Relaxed structures from a DFT study of interstitial H in amorphous In-Al-Zn oxide (In:Al:Zn = 3:1:2)

They can include metastable forms and reference structures, such as a clean host or a free molecule. Learned potentials proposed many of the starting structures, and made any amorphous part.

A periodic cell (Al11HIn33O88Zn22, charge +1), relaxed in r2SCAN:
155
Lattice="12.4592 0 0 0 12.4592 0 0 0 12.4592" pbc="T T T"
In 5.873 10.566 0.056
O 7.63 12.067 0.068
Zn 8.894 10.437 0.182
Zn 12.139 10.098 0.284
O 1.673 10.644 0.294
O 4.801 12.408 0.292
In 4.55 3.604 0.394
O 11.253 5.531 0.359
Al 0.459 4.971 0.674
Zn 12.305 0.175 0.897
Zn 8.829 0.894 0.922
O 5.922 2.073 0.965
O 0.284 3.242 1.078
O 8.502 3.948 1.364
O 11.538 8.538 1.375
O 1.343 6.175 1.538
O 1.772 0.724 1.719
O 8.64 6.936 1.688
O 2.886 8.824 1.654
O 10.572 0.841 1.757
Zn 2.049 2.65 1.819
O 5.334 5.739 1.823
In 3.394 6.81 1.761
Al 5.701 0.513 1.886
O 3.296 4.056 1.923
O 12.205 11.116 2.128
O 9.037 10.224 2.162
O 5.913 11.155 2.215
Zn 7.193 2.904 2.258
In 9.889 5.161 2.331
Zn 0.232 7.339 2.502
In 1.552 10.152 2.589
O 7.554 0.979 2.671
In 9.938 8.43 2.837
In 11.805 2.113 2.953
In 6.952 6.54 2.997
O 4.452 0.801 3.143
O 5.987 8.339 3.112
In 10.463 11.531 3.26
O 11 6.655 3.368
In 7.238 10.013 3.423
In 4.5 4.809 3.596
Zn 2.453 0.692 3.672
O 10.877 3.766 3.702
Zn 4.545 11.296 3.683
O 1.291 2.341 3.768
O 6.12 3.268 3.758
O 1.005 8.522 3.772
O 3.547 6.784 3.874
O 8.472 5.376 3.995
O 2.616 11.188 4.057
O 11.457 0.565 4.402
Al 7.877 0.731 4.415
O 1.256 5.221 4.375
O 8.422 8.367 4.528
O 10.715 9.755 4.454
O 8.527 11.531 4.506
Zn 11.923 5.577 4.745
Al 1.808 3.659 4.825
O 3.546 3.568 4.901
O 5.906 5.759 4.868
In 4.865 8.13 4.916
In 4.883 1.972 5.01
Zn 1.943 7.088 4.965
O 5.575 10.234 4.956
O 6.34 0.527 5.204
Zn 12.251 8.903 5.24
In 7.425 3.969 5.26
O 8.675 2.101 5.352
Zn 10.463 3.236 5.581
O 3.283 0.756 5.728
In 9.073 6.665 5.696
O 3.023 8.754 5.998
O 0.252 7.209 6.063
In 9.236 9.981 6.05
O 10.627 5.183 6.154
In 2.545 10.897 6.226
In 11.907 0.005 6.341
O 0.409 10.445 6.264
O 1.404 3.343 6.499
O 5.908 3.213 6.632
In 5.98 11.531 6.609
O 7.832 5.383 6.795
O 5.375 7.471 6.869
O 10.04 11.754 6.936
In 5.371 5.319 6.993
O 9.838 8.155 7.042
O 11.085 2.066 7.075
O 3.241 5.797 7.148
In 2.435 1.71 7.369
O 7.401 10.116 7.378
O 1.261 0.014 7.467
In 9.143 1.174 7.47
O 4.172 11.194 7.555
Al 2.153 4.514 7.687
In 11.811 6.291 7.668
O 7.173 0.437 7.892
In 3.387 7.834 7.875
Zn 6.505 8.495 8.012
Zn 0.169 9.828 8.048
O 3.324 3.323 8.348
Zn 6.473 2.417 8.354
Zn 12.048 3.126 8.466
O 0.595 4.841 8.451
O 8.502 2.875 8.687
In 8.347 5.027 8.795
O 12.07 8.107 8.941
O 2.044 9.427 8.885
O 6.19 4.906 8.969
O 7.769 7.369 9.031
O 10.276 5.888 9.068
In 9.826 8.083 9.22
O 4.865 8.691 9.193
In 7.754 11.32 9.191
O 1.078 2.067 9.275
O 11.99 11.071 9.4
O 2.253 6.86 9.589
O 9.323 10.067 9.643
In 4.084 10.654 9.595
In 0.983 0.004 9.656
O 9.534 0.265 9.667
H 7.183 7.215 9.817
Al 1.144 8.209 9.84
O 5.506 2.025 9.957
Zn 3.731 2.752 10.111
Al 10.465 11.287 10.206
Zn 9.612 2.129 10.275
O 2.919 12.208 10.282
O 11.223 3.243 10.398
O 6.041 11.372 10.361
Al 5.722 5.185 10.616
O 4.005 4.839 10.902
Zn 10.618 5.076 10.905
Al 2.598 5.902 11.022
Zn 4.838 8.001 11.041
O 8.643 5.072 11.109
O 6.285 6.786 11.126
In 0.735 2.763 11.29
O 9.939 7.699 11.277
In 6.37 0.963 11.442
O 1.26 4.872 11.55
O 0.888 8.44 11.564
O 4.055 9.697 11.647
O 0.513 0.694 11.654
O 8.359 2.124 11.781
O 2.962 2.356 11.88
O 6.308 4.122 11.861
O 10.623 11.024 11.945
Al 7.995 3.811 12.15
O 3.257 7.203 12.072
In 8.111 7.227 12.128
Zn 11.549 7.467 12.252
O 7.408 9.197 12.333
In 2.711 0.128 12.362
Al 2.506 9.045 12.399

A periodic cell (Al11HIn33O88Zn22, charge +1), relaxed in HSE06:
155
Lattice="12.4592 0 0 0 12.4592 0 0 0 12.4592" pbc="T T T"
In 5.874 10.57 0.057
O 7.625 12.076 0.091
Zn 8.893 10.451 0.204
O 11.266 5.536 0.323
Zn 12.146 10.096 0.286
O 1.691 10.646 0.315
O 4.807 12.399 0.288
In 4.532 3.543 0.354
Al 0.462 4.974 0.649
Zn 12.349 0.187 0.922
Zn 8.834 0.91 0.941
O 5.928 2.057 0.954
O 0.285 3.249 1.057
O 8.508 3.941 1.365
O 11.517 8.538 1.369
O 1.352 6.159 1.529
O 2.881 8.809 1.649
O 1.8 0.742 1.708
O 8.62 6.934 1.697
O 10.594 0.837 1.771
Zn 2.03 2.683 1.827
In 3.393 6.806 1.761
Al 5.718 0.501 1.879
O 3.337 4.048 1.898
O 5.337 5.796 1.869
O 12.223 11.109 2.131
O 9.048 10.219 2.186
O 5.923 11.149 2.215
Zn 7.176 2.905 2.254
In 9.857 5.156 2.357
Zn 0.228 7.337 2.467
In 1.567 10.143 2.587
O 7.56 0.987 2.679
In 9.937 8.425 2.852
In 11.782 2.109 2.984
In 6.947 6.561 3.03
O 4.471 0.799 3.137
O 6.011 8.358 3.174
O 10.995 6.644 3.335
In 10.484 11.518 3.264
In 7.245 10.031 3.439
In 4.508 4.818 3.591
Zn 2.463 0.694 3.656
O 10.851 3.756 3.703
Zn 4.555 11.311 3.688
O 1.273 2.35 3.752
O 6.121 3.272 3.763
O 0.995 8.516 3.752
O 3.556 6.795 3.878
O 8.457 5.389 4.013
O 2.617 11.182 4.053
O 11.47 0.542 4.409
Al 7.869 0.737 4.423
O 1.246 5.226 4.37
O 8.446 8.364 4.539
O 10.714 9.758 4.46
O 8.522 11.536 4.509
Zn 11.919 5.616 4.748
Al 1.805 3.667 4.804
O 3.539 3.559 4.855
O 5.9 5.734 4.891
Zn 1.935 7.088 4.947
In 4.849 8.15 4.93
In 4.883 1.978 4.998
O 5.568 10.25 4.968
O 6.335 0.537 5.216
Zn 12.27 8.92 5.236
In 7.4 3.98 5.267
O 8.66 2.11 5.36
Zn 10.446 3.26 5.597
O 3.282 0.768 5.71
In 9.06 6.669 5.722
O 3.024 8.761 6.009
O 0.237 7.21 6.061
In 9.238 9.982 6.052
O 10.624 5.206 6.151
In 2.549 10.897 6.221
O 0.423 10.45 6.28
In 11.901 12.455 6.348
O 1.409 3.351 6.475
O 5.894 3.222 6.636
In 5.979 11.537 6.612
O 7.84 5.372 6.804
O 5.363 7.472 6.865
O 10.035 11.758 6.924
In 5.37 5.325 7.006
O 9.819 8.165 7.049
O 11.075 2.063 7.072
O 3.251 5.791 7.171
In 2.413 1.717 7.329
O 7.392 10.124 7.375
O 1.252 0.033 7.458
In 9.142 1.173 7.456
O 4.168 11.206 7.552
Al 2.151 4.509 7.677
In 11.81 6.295 7.671
O 7.185 0.429 7.884
In 3.378 7.831 7.878
Zn 6.496 8.496 8.01
Zn 0.185 9.827 8.071
Zn 6.484 2.403 8.348
O 3.305 3.298 8.324
O 0.589 4.838 8.42
Zn 12.044 3.118 8.477
O 8.507 2.867 8.674
In 8.344 5.013 8.8
O 2.041 9.4 8.879
O 6.195 4.917 8.979
O 7.761 7.376 9.026
O 12.067 8.095 8.952
O 10.265 5.887 9.056
In 9.813 8.074 9.22
O 4.849 8.697 9.186
In 7.769 11.318 9.177
O 1.075 2.065 9.283
O 11.992 11.102 9.39
O 2.254 6.85 9.596
O 9.332 10.064 9.619
In 4.104 10.658 9.593
In 0.991 0.016 9.655
O 9.523 0.251 9.669
H 7.189 7.212 9.812
Al 1.146 8.194 9.847
O 5.533 2.026 9.974
Zn 3.75 2.749 10.08
Al 10.466 11.28 10.199
Zn 9.597 2.12 10.272
O 2.908 12.169 10.288
O 11.222 3.225 10.397
O 6.063 11.37 10.353
Al 5.738 5.188 10.631
O 4.019 4.835 10.893
Zn 10.604 5.054 10.897
Al 2.61 5.894 11.023
Zn 4.829 7.993 11.031
O 8.629 5.036 11.086
O 6.296 6.792 11.131
In 0.733 2.755 11.291
O 9.896 7.687 11.27
In 6.382 0.95 11.448
O 1.279 4.854 11.537
O 0.894 8.453 11.564
O 0.534 0.692 11.657
O 4.069 9.694 11.651
O 8.356 2.122 11.79
O 2.976 2.337 11.847
O 6.299 4.138 11.898
O 10.623 11.003 11.931
O 3.263 7.196 12.07
Al 7.987 3.806 12.155
In 8.089 7.251 12.151
Zn 11.507 7.467 12.25
In 2.72 0.124 12.356
Al 2.512 9.047 12.397
O 7.401 9.21 12.358

A periodic cell (Al11In33O88Zn22), relaxed in r2SCAN:
154
Lattice="12.4592 0 0 0 12.4592 0 0 0 12.4592" pbc="T T T"
In 5.864 10.573 0.036
O 7.603 12.092 0.076
Zn 8.883 10.455 0.157
Zn 12.124 10.102 0.266
O 1.651 10.649 0.295
O 4.789 12.41 0.294
In 4.537 3.636 0.43
O 11.229 5.511 0.385
Al 0.434 4.956 0.696
Zn 12.279 0.176 0.89
Zn 8.814 0.906 0.92
O 5.89 2.076 0.988
O 0.269 3.224 1.085
O 8.435 3.965 1.364
O 11.545 8.553 1.375
O 8.627 6.965 1.548
O 1.302 6.167 1.563
O 1.769 0.703 1.73
O 2.85 8.825 1.657
O 10.551 0.85 1.756
Zn 2.034 2.621 1.818
O 5.28 5.67 1.805
In 3.353 6.808 1.764
Al 5.688 0.504 1.891
O 3.253 4.041 1.949
O 9.013 10.245 2.139
O 12.183 11.127 2.125
O 5.896 11.14 2.208
Zn 7.166 2.897 2.278
In 9.852 5.201 2.265
Zn 0.21 7.353 2.525
In 1.529 10.163 2.589
O 7.527 0.976 2.689
In 6.947 6.531 2.819
In 9.889 8.427 2.772
In 11.776 2.126 2.955
O 5.977 8.307 3.087
O 4.451 0.783 3.162
In 10.441 11.531 3.259
O 10.959 6.672 3.359
In 7.221 9.996 3.412
In 4.475 4.814 3.621
Zn 2.451 0.69 3.689
O 10.835 3.786 3.672
Zn 4.54 11.27 3.692
O 1.264 2.33 3.775
O 6.1 3.276 3.783
O 0.996 8.536 3.783
O 8.417 5.411 3.944
O 3.534 6.787 3.867
O 2.61 11.179 4.062
O 11.429 0.573 4.401
Al 7.852 0.729 4.434
O 1.246 5.215 4.377
O 10.691 9.754 4.427
O 8.403 8.398 4.507
O 8.508 11.53 4.507
Zn 11.903 5.564 4.704
Al 1.792 3.65 4.824
O 3.53 3.551 4.91
O 5.864 5.8 4.881
In 4.94 8.047 4.949
O 5.582 10.193 4.947
In 4.881 1.96 5.034
Zn 1.946 7.106 4.977
O 6.322 0.498 5.234
Zn 12.207 8.897 5.233
In 7.408 4.007 5.262
O 8.647 2.115 5.352
Zn 10.424 3.247 5.57
O 3.259 0.76 5.727
In 9.048 6.683 5.652
O 0.243 7.206 6.039
O 3.058 8.724 6.001
In 9.213 9.98 6.043
O 10.601 5.19 6.111
O 0.404 10.444 6.246
In 2.544 10.865 6.223
In 11.893 0.012 6.336
O 1.391 3.341 6.498
O 5.905 3.223 6.639
In 6 11.457 6.621
O 7.817 5.421 6.796
O 10.028 11.758 6.928
In 5.356 5.322 7.011
O 5.427 7.475 6.955
O 9.871 8.154 6.986
O 11.068 2.081 7.07
O 3.228 5.806 7.138
In 2.42 1.712 7.373
O 7.389 10.036 7.424
O 1.244 0.014 7.466
In 9.134 1.187 7.496
O 4.165 11.186 7.548
In 11.799 6.284 7.634
Al 2.145 4.518 7.678
O 7.182 0.407 7.892
In 3.422 7.838 7.892
Zn 0.166 9.841 8.035
O 3.309 3.328 8.347
Zn 6.609 8.309 8.258
Zn 6.487 2.433 8.363
O 0.593 4.848 8.441
Zn 12.026 3.145 8.472
O 8.474 2.926 8.686
In 8.289 5.168 8.843
O 12.082 8.117 8.898
O 2.05 9.435 8.874
O 6.129 4.955 8.99
O 10.315 5.851 9.048
In 9.846 8.092 9.178
O 4.861 8.686 9.244
In 7.743 11.287 9.192
O 1.062 2.072 9.271
O 7.887 7.338 9.309
O 11.991 11.075 9.401
O 2.245 6.864 9.59
O 9.344 10.088 9.643
In 4.08 10.652 9.594
In 0.979 0.011 9.654
O 9.545 0.299 9.659
Al 1.138 8.217 9.822
O 5.467 1.972 9.914
Zn 3.73 2.772 10.122
Al 10.466 11.319 10.201
Zn 9.583 2.175 10.261
O 2.908 12.202 10.283
O 11.22 3.25 10.407
O 6.027 11.382 10.359
Al 5.666 5.202 10.645
O 3.949 4.817 10.917
Zn 10.615 5.098 10.89
Al 2.56 5.904 11.029
O 8.635 5.06 11.11
Zn 4.82 8.003 11.079
O 10.027 7.697 11.238
In 0.727 2.765 11.289
In 6.349 0.989 11.443
O 6.094 6.701 11.422
O 0.87 8.462 11.544
O 1.218 4.88 11.561
O 0.505 0.696 11.656
O 4.028 9.705 11.66
O 8.352 2.13 11.787
O 6.27 4.025 11.786
In 8.066 7.278 11.779
O 2.944 2.356 11.89
O 10.618 11.064 11.945
Al 7.959 3.816 12.142
O 3.187 7.202 12.091
O 7.413 9.234 12.246
Zn 11.564 7.452 12.274
In 2.7 0.127 12.362
Al 2.479 9.046 12.4

A periodic cell (Al11HIn33O88Zn22, charge -1), relaxed in r2SCAN:
155
Lattice="12.4592 0 0 0 12.4592 0 0 0 12.4592" pbc="T T T"
In 5.856 10.594 0.028
Zn 10.745 7.088 0.062
O 7.638 12.121 0.086
Zn 12.073 9.859 0.241
Zn 8.877 10.491 0.202
O 4.849 12.443 0.3
In 4.577 3.692 0.462
O 1.892 10.832 0.546
Al 0.326 4.929 0.725
O 11.055 5.283 0.779
Zn 12.366 0.006 0.906
Zn 8.847 0.924 0.955
O 5.88 2.102 1.013
O 0.259 3.165 1.125
O 11.321 8.385 1.323
O 8.331 4.06 1.407
O 8.643 6.988 1.528
O 1.192 6.125 1.62
In 3.228 6.742 1.746
O 2.806 8.767 1.661
O 1.704 0.757 1.833
O 10.588 0.773 1.773
O 5.293 5.607 1.772
Al 5.688 0.515 1.914
Zn 2.034 2.667 1.889
O 3.251 4.082 1.969
O 12.152 10.919 2.055
O 8.979 10.258 2.164
O 5.872 11.15 2.228
Zn 7.14 2.915 2.29
In 9.839 5.088 2.453
Zn 0.088 7.359 2.497
O 7.535 0.996 2.692
In 6.949 6.506 2.704
In 1.59 10.17 2.651
In 9.81 8.428 2.843
In 11.847 2.064 2.939
O 5.991 8.268 3.089
O 4.436 0.792 3.167
In 10.466 11.508 3.238
In 7.185 9.996 3.412
In 4.482 4.83 3.632
O 10.849 6.697 3.556
O 10.842 3.669 3.734
Zn 2.414 0.686 3.781
O 1.281 2.384 3.846
O 6.098 3.283 3.818
O 3.546 6.773 3.816
O 0.921 8.514 3.761
Zn 4.525 11.307 3.768
O 8.345 5.406 3.966
O 2.604 11.162 4.188
O 11.539 0.479 4.39
Al 7.858 0.744 4.437
O 1.285 5.247 4.448
O 10.68 9.757 4.431
O 8.359 8.428 4.541
O 8.505 11.547 4.514
Zn 11.959 5.608 4.757
Al 1.815 3.679 4.902
Zn 1.959 7.159 4.932
In 4.876 1.988 5.046
O 3.554 3.627 4.993
O 5.822 5.788 4.952
In 4.971 7.997 4.961
O 5.605 10.179 4.958
O 6.321 0.516 5.222
In 7.388 4.012 5.316
Zn 12.186 8.898 5.266
O 8.648 2.112 5.381
Zn 10.475 3.214 5.604
In 9.094 6.668 5.606
O 3.255 0.851 5.699
O 3.087 8.621 5.936
In 9.19 10.005 6.011
O 10.642 5.163 6.125
O 0.278 7.226 6.092
O 0.362 10.387 6.334
In 2.536 10.708 6.406
In 11.918 12.371 6.358
O 1.387 3.344 6.568
In 6.062 11.466 6.607
O 5.905 3.222 6.684
O 7.86 5.441 6.801
O 9.869 8.179 6.901
O 10.009 11.751 6.94
In 5.291 5.322 7.037
O 5.386 7.466 6.999
O 11.092 2.029 7.081
O 3.191 5.8 7.317
In 2.45 1.683 7.39
O 1.269 0.005 7.48
In 9.151 1.179 7.485
O 7.406 10.025 7.47
O 4.251 11.343 7.533
In 11.832 6.266 7.637
Al 2.126 4.479 7.778
O 7.215 0.408 7.896
In 3.288 7.846 7.954
Zn 0.319 9.76 8.195
Zn 6.535 8.316 8.288
Zn 6.496 2.374 8.36
O 3.322 3.291 8.392
Zn 12.075 3.041 8.47
O 0.553 4.809 8.52
O 2.27 9.691 8.454
O 8.487 2.909 8.701
In 8.268 5.132 8.842
O 10.211 5.966 8.916
O 11.984 8.155 8.939
O 6.137 4.989 8.987
In 9.789 8.126 9.003
In 7.767 11.289 9.222
O 1.106 2.04 9.327
O 4.805 8.658 9.272
O 7.866 7.404 9.383
O 11.988 11.119 9.374
In 4.085 10.668 9.543
O 9.518 0.252 9.712
O 2.031 6.909 9.728
O 9.365 10.035 9.697
In 1.038 12.426 9.681
O 5.503 1.978 9.938
Zn 3.732 2.708 10.161
Al 10.492 11.29 10.227
Zn 9.575 2.147 10.28
Al 0.546 7.699 10.338
O 2.959 12.213 10.334
O 11.234 3.192 10.376
O 6.046 11.382 10.364
Zn 10.827 5.083 10.621
Al 5.64 5.184 10.631
O 3.937 4.79 10.891
O 8.749 5.11 11.086
Al 2.514 5.835 11.06
O 11.962 6.562 11.127
Zn 4.673 7.96 11.088
In 0.731 2.697 11.358
O 6.008 6.694 11.419
H 9.699 7.87 11.437
In 6.387 1.03 11.483
O 0.962 8.927 11.528
O 0.531 0.642 11.685
O 1.31 4.707 11.701
In 7.932 7.329 11.678
O 4.062 9.715 11.673
O 8.403 2.185 11.845
O 6.323 4.047 11.762
O 3.013 2.334 11.953
O 10.632 10.98 11.958
O 3.127 7.138 12.109
Al 8.025 3.895 12.152
O 7.407 9.266 12.266
In 2.761 0.202 12.441
Al 2.502 9.225 12.436

A periodic cell (Al11HIn33O88Zn22, charge -1), relaxed in HSE06:
155
Lattice="12.4592 0 0 0 12.4592 0 0 0 12.4592" pbc="T T T"
Al 2.445 9.438 0.028
In 5.847 10.624 0.007
O 7.623 12.165 0.122
Zn 10.507 7.044 0.177
Zn 8.843 10.556 0.24
O 4.883 0.011 0.285
Zn 11.951 9.812 0.274
In 4.603 3.724 0.422
Al 0.136 5.055 0.45
O 10.85 5.208 0.708
O 1.991 10.999 0.684
Zn 0.028 -0.001 0.933
Zn 8.801 1.05 1.039
O 5.856 2.133 1.007
O 0.175 3.257 0.995
O 11.226 8.365 1.349
O 8.475 3.875 1.394
O 0.909 6.079 1.6
O 8.712 6.971 1.623
O 2.565 8.709 1.611
O 10.595 0.773 1.795
O 1.691 0.952 1.792
Zn 1.938 2.938 1.816
O 3.249 4.342 1.843
In 2.866 6.66 1.753
Al 5.738 0.544 1.92
O 5.804 5.092 1.909
O 12.157 10.897 2.035
O 8.975 10.27 2.192
O 5.862 11.157 2.217
Zn 6.965 3.16 2.268
In 9.844 5.023 2.499
Zn 12.429 7.383 2.548
O 7.488 1.043 2.684
In 1.55 10.155 2.723
In 7.031 6.502 2.774
In 11.869 2.074 2.892
In 9.768 8.437 2.897
O 4.449 0.814 3.149
O 6.046 8.245 3.083
In 10.474 11.529 3.232
In 7.171 10.019 3.398
In 4.566 4.86 3.596
Zn 2.435 0.774 3.692
O 10.799 6.69 3.653
O 3.596 6.781 3.675
O 1.286 2.52 3.759
O 10.89 3.649 3.759
O 0.883 8.489 3.803
Zn 4.52 11.353 3.764
O 6.154 3.23 3.959
O 8.38 5.348 4.024
O 2.589 11.187 4.188
O 11.632 0.45 4.368
Al 7.814 0.766 4.414
O 1.33 5.339 4.435
O 10.681 9.778 4.431
O 8.49 11.573 4.503
O 8.357 8.43 4.581
Zn 11.998 5.64 4.813
O 3.577 3.669 4.897
Al 1.846 3.756 4.853
Zn 1.998 7.184 4.925
In 5 7.99 4.935
O 5.597 10.176 4.93
O 5.812 5.856 4.968
In 4.869 2.009 5.079
O 6.293 0.51 5.231
Zn 12.144 8.864 5.324
O 8.664 2.078 5.399
In 7.455 3.955 5.384
O 3.21 0.921 5.642
Zn 10.554 3.196 5.618
In 9.166 6.647 5.6
O 3.114 8.581 5.904
In 9.176 10.011 5.989
O 10.701 5.143 6.18
O 0.296 7.218 6.169
In 11.934 12.312 6.335
O 0.367 10.334 6.384
In 2.525 10.659 6.399
O 1.402 3.401 6.506
In 6.062 11.45 6.588
O 5.908 3.247 6.717
O 7.915 5.442 6.796
O 9.918 8.195 6.875
O 10.028 11.732 6.909
In 5.34 5.351 7.031
O 5.375 7.492 7.003
O 11.116 1.998 7.082
In 2.365 1.687 7.327
In 9.172 1.15 7.441
O 3.237 5.786 7.377
O 7.404 10.035 7.453
O 4.248 11.3 7.498
O 1.27 12.436 7.463
In 11.88 6.239 7.703
Al 2.155 4.46 7.766
O 7.24 0.389 7.87
In 3.318 7.831 7.953
O 3.295 3.219 8.345
Zn 6.509 8.35 8.288
Zn 0.344 9.693 8.264
Zn 6.525 2.338 8.352
O 2.298 9.649 8.422
Zn 12.061 3.033 8.492
O 0.599 4.782 8.532
O 8.518 2.888 8.651
In 8.314 5.09 8.819
O 6.202 5.015 8.959
O 10.233 5.985 8.954
In 9.807 8.139 8.952
O 11.994 8.1 9.082
In 7.773 11.296 9.206
O 1.077 2.004 9.319
O 7.881 7.445 9.332
O 4.781 8.632 9.322
O 12.005 11.097 9.386
In 4.103 10.651 9.525
O 9.526 0.225 9.687
O 9.365 10.025 9.654
In 1.049 12.409 9.681
O 2.039 6.924 9.819
O 5.534 1.929 9.925
Zn 3.781 2.706 10.117
Al 10.492 11.265 10.209
Zn 9.572 2.122 10.253
O 6.053 11.322 10.337
O 11.213 3.208 10.364
O 2.944 12.131 10.361
Al 0.556 7.653 10.494
Al 5.688 5.173 10.593
Zn 10.755 5.097 10.681
O 3.991 4.727 10.767
O 8.719 5.101 11.042
Al 2.566 5.737 11.023
Zn 4.55 7.908 11.154
In 0.69 2.672 11.347
O 12.021 6.487 11.376
O 5.986 6.692 11.391
H 9.656 7.83 11.408
In 6.414 1.082 11.516
In 7.855 7.433 11.511
O 1.333 4.65 11.617
O 0.956 8.988 11.592
O 0.554 0.629 11.67
O 6.354 4.038 11.73
O 4.038 9.685 11.737
O 8.391 2.178 11.793
O 3.063 2.372 11.932
O 10.592 10.944 11.931
Al 8.058 3.888 12.154
O 3.213 6.868 12.194
O 7.393 9.292 12.28
In 2.817 0.312 12.444

A periodic cell (Al11In33O88Zn22), relaxed in r2SCAN:
154
Lattice="12.4592 0 0 0 12.4592 0 0 0 12.4592" pbc="T T T"
O 7.646 12.159 0.057
Zn 12.143 9.842 0.227
Zn 8.9 10.549 0.197
Zn 10.609 6.997 0.295
O 4.825 12.449 0.289
In 4.567 3.701 0.418
O 1.81 10.797 0.429
Zn 11.982 12.396 0.639
Al 0.409 4.902 0.838
O 11.133 5.208 0.815
Zn 8.805 0.982 0.964
O 5.887 2.112 0.977
O 0.38 3.144 1.147
O 8.726 7.101 1.162
O 11.349 8.418 1.317
O 8.223 4.262 1.41
O 1.285 6.168 1.614
O 2.874 8.855 1.637
O 5.309 5.628 1.708
In 3.325 6.838 1.727
O 10.553 0.814 1.759
Al 5.7 0.516 1.883
O 1.814 0.713 1.886
Zn 2.164 2.599 1.908
O 3.295 4.077 1.969
O 12.133 10.99 2.012
O 9.027 10.265 2.139
Zn 7.141 2.937 2.243
O 5.922 11.138 2.179
In 7.085 6.454 2.421
Zn 0.176 7.42 2.449
In 9.932 4.948 2.505
In 1.606 10.291 2.572
O 7.556 1.032 2.671
In 11.993 1.974 2.894
In 9.938 8.507 2.898
O 6.16 8.183 3.034
O 4.513 0.782 3.183
In 10.486 11.557 3.248
O 10.892 6.681 3.435
In 7.246 9.986 3.37
In 4.532 4.846 3.602
O 10.89 3.536 3.684
O 0.978 8.599 3.698
Zn 4.583 11.274 3.73
Zn 2.497 0.689 3.804
O 6.132 3.295 3.791
O 3.634 6.81 3.785
O 1.36 2.393 3.863
O 8.368 5.48 3.877
O 2.672 11.158 4.157
O 11.6 0.488 4.387
Al 7.894 0.772 4.419
O 1.359 5.292 4.381
O 8.461 8.475 4.522
O 10.761 9.815 4.451
O 8.567 11.582 4.488
Zn 12.049 5.714 4.705
Al 1.868 3.728 4.878
Zn 2.035 7.23 4.866
In 5.099 7.954 4.927
O 5.692 10.145 4.911
In 4.924 1.993 5.043
O 3.609 3.651 4.997
O 5.822 5.738 5.009
O 6.372 0.517 5.222
Zn 12.303 8.979 5.243
In 7.388 4.057 5.288
O 8.67 2.144 5.368
Zn 10.524 3.216 5.566
In 9.109 6.689 5.579
O 3.299 0.849 5.705
O 3.169 8.645 5.883
O 10.688 5.192 5.992
O 0.316 7.255 5.997
In 9.255 10.023 6.022
O 0.454 10.45 6.326
In 2.619 10.742 6.356
In 11.957 12.409 6.36
O 1.406 3.424 6.543
In 6.132 11.45 6.582
O 5.935 3.21 6.683
O 7.923 5.438 6.764
O 9.882 8.174 6.9
In 5.238 5.29 7.035
O 5.447 7.46 6.992
O 10.056 11.771 6.952
O 11.101 2.064 7.083
In 2.462 1.756 7.337
O 3.18 5.856 7.362
O 1.278 0.094 7.497
In 9.166 1.205 7.465
In 11.842 6.286 7.533
O 7.471 10.027 7.477
O 4.319 11.351 7.497
Al 2.105 4.531 7.801
O 7.258 0.396 7.905
In 3.349 7.906 7.892
Zn 0.407 9.808 8.187
Zn 6.494 2.327 8.341
Zn 6.583 8.332 8.275
O 3.327 3.341 8.379
O 2.344 9.729 8.42
Zn 12.047 3.086 8.485
O 0.511 4.847 8.502
O 8.477 2.905 8.726
In 8.263 5.105 8.8
O 10.206 5.903 8.788
O 12.046 8.169 8.798
O 6.135 5.052 8.963
In 9.895 8.093 9.014
O 4.848 8.712 9.226
In 7.821 11.276 9.24
O 1.109 2.139 9.354
O 7.942 7.457 9.434
O 12.057 11.123 9.4
In 4.099 10.732 9.517
In 1.048 0.059 9.668
O 9.555 0.257 9.727
O 1.868 6.894 9.767
O 9.435 10.007 9.752
O 5.482 2.01 9.925
Zn 3.675 2.666 10.135
Al 10.544 11.303 10.213
Zn 9.57 2.158 10.3
Al 0.384 7.7 10.329
O 6.069 11.422 10.343
O 2.973 12.289 10.318
O 11.206 3.26 10.398
Zn 10.78 5.143 10.573
Al 5.574 5.201 10.591
O 3.869 4.826 10.894
O 11.304 7.005 10.979
Zn 4.644 8.008 11.011
O 8.721 5.221 11.087
Al 2.465 5.899 11.076
In 0.711 2.769 11.375
O 5.928 6.713 11.384
In 6.359 1.043 11.459
O 0.928 8.831 11.542
In 7.845 7.351 11.589
O 4.056 9.759 11.622
O 0.51 0.698 11.681
O 6.301 4.08 11.713
O 1.138 4.869 11.667
O 8.428 2.277 11.886
O 2.966 2.375 11.943
O 10.695 11.068 11.972
Al 7.997 3.98 12.137
O 3.124 7.217 12.087
O 7.471 9.324 12.126
In 2.701 0.197 12.446
Al 2.506 9.192 12.386
In 5.864 10.611 12.441
